Simulation summary

pristine AlN(10-10), F atom (bonded to W; F-W 1.82 Å; one of 2 alike) of intact adsorbed WF6, adsorption density 1.08 nm⁻² / r2SCAN ΔSCF on r2SCAN+rVV10 geometries (remark: not checked against measurements; partly dissociated, with a bond stretched by over 18%; at best metastable, as a reacted form is lower) / initial-state term of ΔE_B(F 1s) relative to F attached to W in WF₆ gas: -0.56 eV
unsupported 8-cation-layer (110) slab cleaved from ferroelectric o-HfO₂ (Pca21), clean slab at -1.5% equibiaxial strain, polar axis along [001] / HSE06 on r2SCAN+rVV10 geometries (remark: not checked against measurements; the k-mesh can miss a band edge) / electron affinity from the bulk CBM, averaged over both surfaces: 0.69 eV